ordered Ga0.5Al0.5N (space group P3m1, #156), ε_biax = +2% in the (11-20) plane, all other strains zero; SevenNet-0 (machine-learned potential); E(ε) − E(0): 11.69 meV atom⁻¹; average of the two in-plane principal stresses (tension taken as positive): 8.084 GPa
ordered Hg0.375Zn0.625Se (space group Pm, #6), (001) in-plane biaxial strain of +2%; DFT-PBE; E(ε) − E(0): 5.634 meV atom⁻¹; average of the two in-plane principal stresses (tension taken as positive): 1.736 GPa
B7ReY3 (space group Cmcm, #63), ε_biax = -2.4% in the (001) plane, all other strains zero; PET-OMat-S (machine-learned potential); E(ε) − E(0): 18.29 meV atom⁻¹; average of the two in-plane principal stresses (tension taken as positive): -10.81 GPa
AsCuH2O4 (space group Pna21, #33), uniaxial strain ∥ [010]: -0.5%; PET-OMAD-S (machine-learned potential); E(ε) − E(0): 0.040 meV atom⁻¹; uniaxial stress (tension positive): -0.178 GPa
PbSn4Te5 (space group I4/mmm, #139), (100) in-plane biaxial strain of +3%; rSCAN; E(ε) − E(0): 15.05 meV atom⁻¹; average of the two in-plane principal stresses (tension taken as positive): 2.310 GPa
MnO3Zr (space group R3c, #161), (0001) in-plane biaxial strain of -2%; MACE-MPA-0 (machine-learned potential); E(ε) − E(0): 9.191 meV atom⁻¹; average of the two in-plane principal stresses (tension taken as positive): -5.618 GPa
MgZnO2 (space group P-4m2), -3% biaxial strain in the (001) plane; DFT-r2SCAN; E(ε) − E(0): 7.811 meV atom⁻¹; average of the two in-plane principal stresses (tension taken as positive): -3.650 GPa
rubidium tetrachlorocuprate (space group Cmce, #64), (001) in-plane biaxial strain of +2%; SevenNet-0 (machine-learned potential); E(ε) − E(0): 2.067 meV atom⁻¹; average of the two in-plane principal stresses (tension taken as positive): 0.539 GPa
ordered Ge0.25Si0.75O2 (space group P2/m, #10), uniaxial strain ∥ [100]: -3.6%; rev-vdW-DF2; E(ε) − E(0): 9.741 meV atom⁻¹; uniaxial stress (tension positive): -10.22 GPa
ordered Ga0.75Al0.25N (space group Cm, #8), ε_biax = -3% in the (010) plane, all other strains zero; DFT-PBE; E(ε) − E(0): 29.90 meV atom⁻¹; average of the two in-plane principal stresses (tension taken as positive): -14.55 GPa
berlinite (aluminum phosphate), (11-20) in-plane biaxial strain of -1.6%; DFT-PBE; E(ε) − E(0): 1.922 meV atom⁻¹; average of the two in-plane principal stresses (tension taken as positive): -1.308 GPa
Al3As2GaN2 (space group Fmm2, #42), shear strain of +4.5% between the [001] and [010] directions; PET-OMat-S (machine-learned potential); E(ε) − E(0): 6.688 meV atom⁻¹; shearing stress (τ): 2.918 GPa
ordered Mg0.25Zn0.75O (space group Pmm2, #25), ε_biax = -3% in the (001) plane, all other strains zero; PET-OMat-S (machine-learned potential); E(ε) − E(0): 19.51 meV atom⁻¹; average of the two in-plane principal stresses (tension taken as positive): -8.986 GPa
Ba2O6SnTi (space group P4/mmm, #123), uniaxial strain ∥ [001]: +3%; rigid-ion Morse (force field); E(ε) − E(0): 6.019 meV atom⁻¹; uniaxial stress (tension positive): 4.648 GPa
ordered In0.75Ga0.25Se (space group I-42m, #121), uniaxial strain ∥ [001]: -0.75%; DFT-PBEsol; E(ε) − E(0): 0.336 meV atom⁻¹; uniaxial stress (tension positive): -0.525 GPa
scandium tantalate (space group P21/c, #14), (001) in-plane biaxial strain of -3.6%; DFT-PBE; E(ε) − E(0): 28.96 meV atom⁻¹; average of the two in-plane principal stresses (tension taken as positive): -10.17 GPa
CoNiSi4 (space group R-3m, #166), ε_biax = +2% in the (0001) plane, all other strains zero; GFN1-xTB (tight binding); E(ε) − E(0): 9.984 meV atom⁻¹; average of the two in-plane principal stresses (tension taken as positive): 5.115 GPa
Ga4AsSb3 (space group R3m), +4.5% biaxial strain in the (0001) plane, other dimensions held; DFT-PBEsol; E(ε) − E(0): 40.13 meV atom⁻¹; average of the two in-plane principal stresses (tension taken as positive): 4.854 GPa
BaMg2Bi2 (space group P-3m1), +3% biaxial strain in the (0001) plane, other dimensions held; PET-OMAD-S+D3(BJ) (machine-learned potential); E(ε) − E(0): 15.13 meV atom⁻¹; average of the two in-plane principal stresses (tension taken as positive): 2.349 GPa
MoSSe (space group P-6m2, #187), ε_biax = -2.4% in the (0001) plane, all other strains zero; MACE-MPA-0+D3(BJ) (machine-learned potential); E(ε) − E(0): 21.22 meV atom⁻¹; average of the two in-plane principal stresses (tension taken as positive): -7.926 GPa
MgPb3S5Sn (space group I4mm, #107), (100) in-plane biaxial strain of +2%; DFT (LDA); E(ε) − E(0): 6.227 meV atom⁻¹; average of the two in-plane principal stresses (tension taken as positive): 2.051 GPa
ordered InP0.375As0.625 (space group Pm, #6), (001) in-plane biaxial strain of +1%; GFN1-xTB (tight binding); E(ε) − E(0): 1.557 meV atom⁻¹; average of the two in-plane principal stresses (tension taken as positive): 0.896 GPa
ordered Sn0.5Si0.5O2 (space group C2, #5), (100) in-plane biaxial strain of -1.5%; SevenNet-l3i5 (machine-learned potential); E(ε) − E(0): 1.338 meV atom⁻¹; average of the two in-plane principal stresses (tension taken as positive): -0.743 GPa
CaCd2ZnO4 (space group Pm), +3.6% shear strain between [010] and [001]; DFT (LDA); E(ε) − E(0): 0.997 meV atom⁻¹; shearing stress (τ): 0.595 GPa
LiSbO2 (space group Pmma), +1% biaxial strain in the (001) plane; DFT-PBE; E(ε) − E(0): 1.350 meV atom⁻¹; average of the two in-plane principal stresses (tension taken as positive): 1.711 GPa
cubic lanthanum aluminate, (111) in-plane biaxial strain of +4.5%; DFT-PBEsol; E(ε) − E(0): 58.36 meV atom⁻¹; average of the two in-plane principal stresses (tension taken as positive): 17.84 GPa
WS3 (space group Pm-3m), +2.4% biaxial strain in the (111) plane, other dimensions held; PET-OMAD-S (machine-learned potential); E(ε) − E(0): 18.04 meV atom⁻¹; average of the two in-plane principal stresses (tension taken as positive): 4.594 GPa
Si11Sn (space group Cm, #8), (001) in-plane biaxial strain of +1.5%; GFN1-xTB (tight binding); E(ε) − E(0): 4.039 meV atom⁻¹; average of the two in-plane principal stresses (tension taken as positive): 1.870 GPa
ordered Si0.5Ge0.3Sn0.2 (space group R3m, #160), (0001) in-plane biaxial strain of -0.75%; GFN1-xTB (tight binding); E(ε) − E(0): 1.233 meV atom⁻¹; average of the two in-plane principal stresses (tension taken as positive): -0.943 GPa
WMoO6 (space group Imma), +1% biaxial strain in the (100) plane; DFT (LDA); E(ε) − E(0): 4.145 meV atom⁻¹; average of the two in-plane principal stresses (tension taken as positive): 4.711 GPa
Ta3NbC4 (space group C2/m), +3% biaxial strain in the (001) plane; PET-OMAD-S (machine-learned potential); E(ε) − E(0): 31.87 meV atom⁻¹; average of the two in-plane principal stresses (tension taken as positive): 15.31 GPa
Ga8SnGeO16 (space group P-1), -1% biaxial strain in the (010) plane; DFT-r2SCAN; E(ε) − E(0): 2.283 meV atom⁻¹; average of the two in-plane principal stresses (tension taken as positive): -3.085 GPa